Computed values

At the r2SCAN+rVV10 shifted to the HSE06 gap level, KTl5Br6 (potassium thallium bromide) (space group C2/m, no. 12) shows an onset of direct absorption at 1 per μm of 3.23 eV, a computed onset above band gap of 0.05 eV, an onset of direct absorption at 10 per μm of 3.91 eV, a direct absorption at 589 nm of 0.00 per μm and an efficiency of an ideal solar cell 0.5 μm thick by direct absorption of 2.6 %. According to r2SCAN shifted to the HSE06 gap, Fr3La(PO4)2 (space group P-3m1) has an onset of direct absorption at 1 per μm of 6.16 eV, a computed onset above band gap of 0.30 eV, an onset of direct absorption at 10 per μm of 6.46 eV, a direct absorption at 589 nm of 0.00 per μm and an efficiency of an ideal solar cell 0.5 μm thick by direct absorption of 0.0 %. At the r2SCAN+rVV10 shifted to the HSE06 gap level, C7H15F6N2O2P (space group P21, no. 4) shows an onset of direct absorption at 1 per μm of 6.43 eV, a computed onset above band gap of 0.01 eV, an onset of direct absorption at 10 per μm of 6.50 eV, a direct absorption at 589 nm of 0.00 per μm and an efficiency of an ideal solar cell 0.5 μm thick by direct absorption of 0.0 %. At the r2SCAN shifted to the HSE06 gap level, Li2LaIO6 (space group R-3) shows an onset of direct absorption at 1 per μm of 5.17 eV, a computed onset above band gap of 0.26 eV, an onset of direct absorption at 10 per μm of 5.97 eV, a direct absorption at 589 nm of 0.00 per μm and an efficiency of an ideal solar cell 0.5 μm thick by direct absorption of 0.0 %.